Formula & Symmetry & Theory & Result \\
\hline
Ba2 O1 S1 & Cc & HSE06 & ΔEf -2.33 eV atom⁻¹ \\
CoNi₄Cu₂ intermetallic & C2/m & PBEsol+SOC & density of states N(E) averaged over approximately EF ± 0.2 eV 1.223 states/eV per atom; largest local magnetic moment (spin contribution) 1.689 μB; largest single-atom μ_orb (magnitude) 0.083 μB \\